First-principles data

When GeSi2N4 in Cc (-1% uniaxial strain along [001]) is calculated with MACE-MPA-0 (machine-learned potential), the E(ε) − E(0) is 1.406 meV/atom and the longitudinal stress in uniaxial tension (+) or compression (−) is -4.367 GPa. We ran DFT (PBE) on cubic Cs2KInI6 (cesium potassium indium iodide) in Fm-3m, #225 (-2.4% biaxial strain in the (001) plane) and found that its E(ε) − E(0) is 6.830 meV/atom and its average of the two in-plane principal stresses (tension taken as positive) is -1.008 GPa. When CdHgS2 in P3m1 (+2% uniaxial strain along [11-20], other dimensions held) is calculated with PET-OMat-S (machine-learned potential), the E(ε) − E(0) is 2.480 meV/atom and the longitudinal stress in uniaxial tension (+) or compression (−) is 1.468 GPa. When rutile SnO2 in P42/mnm (+1.2% shear strain between [001] and [100]) is calculated with MACE-MPA-0 (machine-learned potential), the E(ε) − E(0) is 0.483 meV/atom and the stress in shear is 1.032 GPa. We ran PBE+D3(BJ) on trigonal TiSnS4 (titanium tin sulfide) in P-3m1, #164 (+2.4% biaxial strain in the (0001) plane, other dimensions held) and found that its E(ε) − E(0) is 11.35 meV/atom and its average of the two in-plane principal stresses (tension taken as positive) is 3.693 GPa. We ran PET-OMat-S (machine-learned potential) on γ′-Fe4C in Pm-3m, #221 (+0.8% uniaxial strain along [110]) and found that its E(ε) − E(0) is 0.214 meV/atom and its longitudinal stress in uniaxial tension (+) or compression (−) is 0.810 GPa. When HfZr2WF12 in R-3m (+1.5% uniaxial strain along [1-100]) is calculated with PET-OMat-S (machine-learned potential), the E(ε) − E(0) is 0.262 meV/atom and the longitudinal stress in uniaxial tension (+) or compression (−) is 0.389 GPa. When 21R-SiC in R3m, #160 (+3.6% biaxial strain in the (0001) plane, other dimensions held) is calculated with EDIP (force field), the E(ε) − E(0) is 46.63 meV/atom and the average of the two in-plane principal stresses (tension taken as positive) is 19.18 GPa. When WMo5 in P2/m (-1.5% uniaxial strain along [100], other dimensions held) is calculated with EAM (force field), the E(ε) − E(0) is 5.046 meV/atom and the longitudinal stress in uniaxial tension (+) or compression (−) is -7.013 GPa. When monoclinic ordered Zr0.2Ti0.8N in C2/m, #12 (-3% uniaxial strain along [010], other dimensions held) is calculated with GFN1-xTB (tight binding), the E(ε) − E(0) is 10.04 meV/atom and the longitudinal stress in uniaxial tension (+) or compression (−) is -13.97 GPa. We ran PBE+D3(BJ) on TaW3Se8 in Pmm2 (-1.5% biaxial strain in the (010) plane) and found that its E(ε) − E(0) is 6.791 meV/atom and its average of the two in-plane principal stresses (tension taken as positive) is -3.609 GPa. We ran rigid-ion Morse (force field) on anatase TiO2 in I41/amd, #141 (+3% biaxial strain in the (001) plane, other dimensions held) and found that its E(ε) − E(0) is 28.15 meV/atom and its average of the two in-plane principal stresses (tension taken as positive) is 12.00 GPa. When hexagonal MoSSe in P-6m2, #187 (+3% biaxial strain in the (0001) plane) is calculated with GFN1-xTB (tight binding) (remark: doubtful: it relaxed to a cell whose proportions differ from the given one's by over 8%), the E(ε) − E(0) is 17.28 meV/atom and the average of the two in-plane principal stresses (tension taken as positive) is 4.635 GPa. We ran PET-OMat-S (machine-learned potential) on orthorhombic CsO3Cl in Pnma, #62 (+3.6% biaxial strain in the (001) plane, other dimensions held) and found that its E(ε) − E(0) is 3.799 meV/atom and its average of the two in-plane principal stresses (tension taken as positive) is 0.625 GPa. We ran DFT (PBE) on a two-dimensional (2D) nanosheet of HfSnSe4 (hafnium tin selenide) (+1% uniaxial strain along a shortest lattice vector) (remark: doubtful) and found that its E(ε) − E(0) is 0.944 meV/atom. When zinc-blende HgSe in F-43m (+4.5% biaxial strain in the (001) plane, other dimensions held) is calculated with DFT (PBEsol), the E(ε) − E(0) is 35.03 meV/atom and the average of the two in-plane principal stresses (tension taken as positive) is 3.916 GPa. When HfZrTi2Se8 in C222 (-1.5% biaxial strain in the (010) plane) is calculated with PET-OMat-S+D3(BJ) (machine-learned potential), the E(ε) − E(0) is 7.022 meV/atom and the average of the two in-plane principal stresses (tension taken as positive) is -3.342 GPa. We ran PET-OMat-S (machine-learned potential) on tetragonal CdMgZn2Se4 (cadmium magnesium zinc selenide) in P-42m, #111 (+1.6% biaxial strain in the (110) plane) and found that its E(ε) − E(0) is 3.851 meV/atom and its average of the two in-plane principal stresses (tension taken as positive) is 1.461 GPa. When rhombohedral ZrTa6C7 (zirconium tantalum carbide) in R-3m, #166 (-0.75% biaxial strain in the (0001) plane) is calculated with PET-OMat-S (machine-learned potential), the E(ε) − E(0) is 2.162 meV/atom and the average of the two in-plane principal stresses (tension taken as positive) is -4.077 GPa. When Ge2Si in P3m1 (+1% uniaxial strain along [11-20]) is calculated with DFT (PBEsol), the E(ε) − E(0) is 0.894 meV/atom and the longitudinal stress in uniaxial tension (+) or compression (−) is 1.300 GPa. When 4H-Ag in P63/mmc, #194 (+4.5% shear strain between [1-100] and [0001]) is calculated with PET-MAD-S 1.6 (machine-learned potential), the E(ε) − E(0) is 2.678 meV/atom and the stress in shear is 1.049 GPa. We ran MACE-MPA-0+D3(BJ) (machine-learned potential) on monoclinic MgSn3Zn2O6 (magnesium tin zinc oxide) in Pm, #6 (-0.5% biaxial strain in the (001) plane) and found that its E(ε) − E(0) is 0.243 meV/atom and its average of the two in-plane principal stresses (tension taken as positive) is -0.514 GPa. We ran Stillinger-Weber (force field) on monoclinic ordered Cd0.5Zn0.5S in Pm, #6 (+0.75% biaxial strain in the (001) plane) and found that its E(ε) − E(0) is 1.089 meV/atom and its average of the two in-plane principal stresses (tension taken as positive) is 1.034 GPa. When orthorhombic ordered Mg0.5Hg0.5F2 in Cmmm, #65 (+0.8% biaxial strain in the (100) plane) is calculated with CHGNet 0.3.0 (machine-learned potential), the E(ε) − E(0) is 0.915 meV/atom and the average of the two in-plane principal stresses (tension taken as positive) is 1.211 GPa.